Calculated properties

ordered Mg₀.₆Zn₀.₂Cd₀.₂ in Imm2, under 1 GPa; DFT-LDA; DOS within ~0.2 eV of EF 0.308 states/eV per atom
KLiCdO₂ in P3m1; HSEsol; calculated bandgap 2.6 eV
AlSe in P6₃/mmc; r2SCAN-L; DOS within ~0.2 eV of EF 0.319 states/eV per atom; Fermi velocity averaged over the Fermi surface 7.492 10⁵ m/s
Fe₃Si in I4/mmm; r2SCAN meta-GGA (remark: doubtful); frequency of the highest optical mode at Γ in the computed cell 359.3 cm^-1
Mg₂RuIn in Imm2; PBEsol+SOC; DOS within ~0.2 eV of EF 0.321 states/eV per atom; Fermi velocity averaged over the Fermi surface 4.282 10⁵ m/s
HfS₂Br₂ in P1̄; HISS; calculated bandgap 3.0 eV
Cs4PdPtH4 in Cmmm; r2SCAN meta-GGA; direction-averaged hole mass mh (harmonic mean) 0.973 m₀; frequency of the highest optical mode at Γ in the computed cell 1977 cm^-1; excess enthalpy over a mechanical mixture of I4/mmm Cs₂PdH₂ and I4/mmm Cs₂PtH₂ -0.450 meV atom⁻¹
Pb2SnSe2Te in P-3m1; r2SCAN meta-GGA; unit-cell parameter a 4.415 Å; lattice parameter c 10.81 Å; volumetric mass density 7.447 g/cm3; avg. NN distance rNN 3.092 Å; d_min(Te–first shell) 3.232 Å; largest Te–ligand distance in the first coordination shell 3.232 Å